First-principles data

1. V₄CrFe₃ in C2, no. 5: r2SCAN (remark: doubtful: the cell and its end members may not have kept one structure) ΔE_mix vs. Imma VCr and Imma VFe 122.4 meV per atom